{"formula": "YSi(100) slab", "sg": "P21/m, #11", "case": "terminated by a half-occupied layer of Si, with Y, YSi, Y, Si, Si, Y, a half-occupied layer of Si and Y2Si beneath", "xc": "r²SCAN", "E_vac − EF [eV]": 2.97}
{"formula": "La3Te4(211) slab", "sg": "I-43d, #220", "case": "Te-terminated, with La beneath", "xc": "r2SCAN+rVV10", "E_vac − EF [eV]": 3.39}
{"formula": "La6SbP2Te3(20-1) slab", "sg": "C2/m, #12", "case": "terminated by a half-occupied layer of Te, with 3 La beneath", "xc": "r2SCAN+rVV10", "E_vac − EF [eV]": 4.39}
{"formula": "Bi2Sc2Ba2S(103) slab", "sg": "I4/mmm, #139", "case": "Bi-terminated, with BaSc (out of Ba2Sc) and Bi beneath", "xc": "r2SCAN+rVV10", "E_vac − EF [eV]": 3.23}
{"formula": "Ti4Zn3Ga", "sg": "Pmmm", "case": "(010) surface, ending in Ti2ZnGa over Ti2Zn2", "xc": "r²SCAN", "E_vac − EF [eV]": 4.03}
{"formula": "B20 OsSi(111) slab", "case": "terminated by a half-occupied layer of Os, with 3 Si beneath", "xc": "r²SCAN", "E_vac − EF [eV]": 4.70}
{"formula": "AlCr2C(01-12) slab", "sg": "R3m, #160", "case": "Al-terminated, with Cr beneath", "xc": "r²SCAN", "E_vac − EF [eV]": 4.32}
{"formula": "Bi4Au3La3(110) slab", "sg": "I-43d, #220", "case": "terminated by 2 Bi, with LaAu beneath", "xc": "r2SCAN+rVV10", "E_vac − EF [eV]": 4.47}